Simulation summary

r2SCAN+rVV10 run on (H3O)NaH3IO6 in R3 finished: theoretical band gap = 3.70 eV
HSE06 hybrid DFT run on BaPdF4 in I4/mcm finished: energy of formation = -2.77 eV/atom
r2SCAN+rVV10 run on NiHf2Te2 in P63/mmc finished: largest atomic moment = 0.14 μB, magnetisation = 0.08 T, size of the spin polarisation at Fermi level = 27 %, lead of parallel spins over the best other order = 34 meV per magnetic atom
r2SCAN meta-GGA run on Ni4BeB in I422 finished: volume = 8.8 Å³/atom
DFT (PBE) run on LiSr2NpO6 in P21/c finished: density = 6.02 g/cm³, energy above competing phases = -21 meV/atom, cohesive energy = 5.60 eV/atom
r2SCAN meta-GGA run on U2Al3C4 in P63/mmc finished: volume = 13.2 Å³/atom
r2SCAN+rVV10 run on Ba2CuO2Cl in R3m finished: net moment = 0.00 μB/atom
r2SCAN meta-GGA run on ScNi2H6 in P63/mcm, no spin finished: density = 4.49 g/cm³, cohesive energy = 3.34 eV/atom, states at Fermi level = 0.092 per eV per atom
optB86b-vdW run on ThRhSb in F-43m finished: net moment = 0.00 μB/atom
r2SCAN meta-GGA run on Pr2MoC2 in P42/mnm finished: shear modulus = 65 GPa, Young's modulus = 166 GPa
r2SCAN+rVV10 run on tin hexathiohypodiphosphate in P1 finished: energy of formation = -0.41 eV/atom
r2SCAN+rVV10 run on Y8As3I8 in R-3m finished: density = 5.23 g/cm³, energy above competing phases = 34 meV/atom, cohesive energy = 4.49 eV/atom, states at Fermi level = 0.28 per eV per atom